DFT results

## rhombohedral BiSr3O6 [R-3, #148], Sn_Bi center, site fraction 1/4
TASK results
electronic density of states near the Fermi level (within about 0.4 eV): 1.167 states/eV per atom